r2SCAN meta-GGA gives MgMoFe₄ (space group F4̄3m) a bulk elastic modulus of 138 GPa.
r²SCAN+rVV10 predicts that K₅AuO₂At₂ (space group Pbam) has an average volume per atom of 28 Å3/atom.
HSE06 hybrid DFT gives CaNiOs₂O₈ (space group Cmmm) a calculated smallest direct gap of 1.03 eV.
r²SCAN+U predicts that SrCeInCl₆ (space group P3̄1c) has a density-of-states mass of conduction electrons of 32 mₑ, an effective conduction band density of states (300 K) of 4.6e+21 cm^-3, an energy separation to the next conduction band of the same spin of 0.00 eV, an opposite-spin CB edge relative to the overall CB minimum of 0.83 eV, an effective hole mass for density of states calculations of 23 mₑ and an effective DOS Nv (T = 300 K) of 2.7e+21 cm^-3.
r²SCAN shifted to the HSE06 gap gives CaMg₂CrN₄ (space group Pmn2₁) a RI at 589 nm (along a) of 2.63, a refractive index at 589 nm for light polarized along b of 2.59 and a refractive index along the c axis at 589 nm of 2.59.
r²SCAN+rVV10 predicts that Li2CeBr6 (space group P-31m) has a zz component of the Li electric-field-gradient tensor in its principal axis system of 0.00 ×10²¹ V/m², a zz component of the Ce electric-field-gradient tensor in its principal axis system of 3.43 ×10²¹ V/m², an asymmetry parameter of the electric field gradient at Ce of 0.00, a zz component of the Br electric-field-gradient tensor in its principal axis system of 5.48 ×10²¹ V/m², an asymmetry parameter of the electric field gradient at Br of 0.22 and a size of the Br NMR quadrupolar coupling CQ of 40.9 MHz.
r2SCAN meta-GGA predicts that Y₂Au₅F₂₁ (space group P2/c) has a formation energy per atom of -2.1 eV atom⁻¹.
r²SCAN+U gives ZnMnGe₂O₆ (space group C2/c) a Pugh's ratio B/G of 2.09, a longitudinal sound velocity vL of 5.27 km/s, a transverse sound velocity of 2.84 km/s, an average acoustic velocity of 3.17 km/s, a Debye temperature of 409 K and a lower limit of lattice thermal conductivity of 1.1 W m-1 K-1.
r2SCAN meta-GGA gives MgZr5Sb3 (space group P63/mcm) a bulk elastic modulus of 110 GPa.
r2SCAN meta-GGA gives LaIrPtSi₂ (space group P4/nmm) an elastic stiffness C11 of 289 GPa, an elastic stiffness C12 of 108 GPa, an elastic stiffness C13 of 115 GPa, an elastic stiffness C33 of 242 GPa, an elastic stiffness C44 of 95.7 GPa and an elastic stiffness C66 of 87.5 GPa.
r²SCAN+rVV10 gives Tm2Te3 (space group Fddd) an electron effective mass m* of 0.32 mₑ.
r²SCAN+U+rVV10 gives Cs₂TlMn₂Cl₇ (space group I4/mmm) a formation energy per atom of -1.8 eV atom⁻¹.
r2SCAN meta-GGA gives Ti₄MnCo₃ (space group P4/mmm) an ε′(633 nm) of 14 and an imaginary part of the relative permittivity at 633 nm of 25.
r2SCAN meta-GGA predicts that La₂IrPt₃As₄ (space group P4̄m2) has a saturation magnetisation μ_0M_s of 0.025 T and a spin polarisation at the Fermi level of -6 %.
r2SCAN meta-GGA predicts that Ca₃Al₂N₄ (space group C2/m) has an occupation n_3p per Al atom of 0.9, an aluminum 3p band centre (filled states only, valence band top at zero) of -3.14 eV, an occupation n_2p per N atom of 4.7 and a nitrogen 2p band centre (filled states only, valence band top at zero) of -2.04 eV.
r2SCAN meta-GGA gives Sc₂MnPd₉ (space group P4/mmm) a zz component of the Sc electric-field-gradient tensor in its principal axis system of -0.10 ×10²¹ V/m², an asymmetry parameter of the electric field gradient at Sc of 0.00, a size of the Sc NMR quadrupolar coupling CQ of 0.530 MHz, a Sc NQR frequency ν_NQR (highest line) of 0.113 MHz and a zz component of the Mn electric-field-gradient tensor in its principal axis system of -0.01 ×10²¹ V/m².